Simulation summary

HISS predicts that O_i near the SiO$_2$/GaN interfaces (polar faces of GaN) (5.1 Å into the GaN from interface 2, the N face, (000-1), of GaN against SiO2, bonded to 4 Ga at charge +2, bonded to 3 Ga at charge -2) (remark: one site in one model; the same calculation in HSE06 missed its lab check) has a defect transition level (0/-2) above E$_V$ of GaN of 3.32 eV.
G0W0@ωB97X-D3(BJ)//ωB97X-D3(BJ) gives gaseous SiMe2(OMe) (name: methoxodimethylsilicon) (remark: not checked against measurements) a binding energy of occupied level 13, counted from the highest, with levels of like energy grouped of 22.2 eV, a binding energy of occupied level 14, counted from the highest, with levels of like energy grouped of 22.3 eV, a binding energy of occupied level 15, counted from the highest, with levels of like energy grouped of 22.9 eV and a binding energy of occupied level 16, counted from the highest, with levels of like energy grouped of 31.0 eV.